{"formula": "monoclinic InGaPAs(010) surface", "sg": "Cm", "case": "d_slab = 8.2 Å", "xc": "PBE+D3", "theoretical E_gap [eV]": 1.3}
{"formula": "cubic KBH4(110) surface", "sg": "F-43m", "case": "d_slab = 4.7 Å", "xc": "HSE06+D3(BJ)", "theoretical E_gap [eV]": 6.6}
{"formula": "ZnCoBr4", "case": "atomically thin sheet", "xc": "HSE06", "theoretical E_gap [eV]": 3.1}
{"formula": "rhombohedral Al5P3As2", "sg": "R3m", "xc": "PBE", "theoretical E_gap [eV]": 1.3}
{"formula": "InAlSb2", "sg": "R3m", "case": "(11-20) surface, 4.5 Å film", "xc": "MS2", "theoretical E_gap [eV]": 1.4}
{"formula": "monoclinic GeSiN2O", "sg": "Cc", "xc": "PBEsol", "theoretical E_gap [eV]": 3.7}
{"formula": "triclinic PbBiSbO3S3", "sg": "P1", "xc": "HSE06@PBE", "theoretical E_gap [eV]": 1.3}
{"formula": "PtGe2", "case": "(010)-oriented slab, thickness ≈ 12 Å, Al substituted for the outermost Ge", "xc": "PBEsol", "theoretical E_gap [eV]": 0.0}